DFT results

- MgO(100) with 2 Cl substituted for each O at 0.7 per nm², from the bare surface, recoil ejection of Cl from the surface, kick along the outward normal to the Cl atom, which has 2 Cl-Mg bonds to the surface and is outermost, 1.41 nm² cell at 0 K, one trajectory after a recoil of 5.393 eV: r2SCAN molecular dynamics rise of the Cl (at 9.72 fs) 0.52 Å, rise of the Cl (at 20.41 fs) 1.06 Å, rise of the Cl (at 29.93 fs) 1.50 Å, rise of the Cl (at 42.03 fs) 2.04 Å